Simulation summary

formula & symmetry & case & theory & remark & ²⁹Si isotropic hf coupling (A$_{xx}$ + A$_{yy}$ + A$_{zz}$)/3 [MHz] & anisotropic ²⁹Si hyperfine constant b (A∥ = a + 2b) [MHz] \\
\hline
Si-I & - & point defect Sc$_{i}$, charge +1, spin 1, about C3v symmetry, nucleus: Si with 4 Si at 2.31 to 2.44 Å and 1 Sc at 2.55 Å, 2.55 Å from the atom with the most spin & DD-PBE0 on HSE06 geometries & the ground state is unsure; the isotropic part lacks core polarization & 5.48 & 0.23 \\
alpha-quartz SiO2 & P3221 & B on Si's site, charge 0, spin 1/2, about C1 symmetry, nucleus: Si with 4 O at 1.61 to 1.62 Å, 3.54 Å from the atom with the most spin & DD-PBE0 on HSE06 geometries & the isotropic part lacks core polarization & 1.54 & -0.39 \\
4H-SiC & P63mc & W on Si's site, 4H polytype, charge -1, spin 3/2, on the hexagonal site of Si, about C3v symmetry, nucleus: Si with 4 C at 1.85 to 1.90 Å, 3.05 Å from the atom with the most spin, mean of 3 alike & DD-PBE0 on HSE06 geometries & the isotropic part lacks core polarization & -24.0 & 0.67 \\
β-N$_{4}$Si$_{3}$ & - & C$_{N}$-H$_{i}$, charge -1, spin 1/2, on the N site with 3 Si at a mean 1.74 Å, about Cs symmetry, nucleus: Si with 4 N at 1.70 to 1.73 Å, 3.12 Å from the atom with the most spin & PBEsol on HSE06 geometries & this charge is never the stable one; the isotropic part lacks core polarization & -129 & -5.11 \\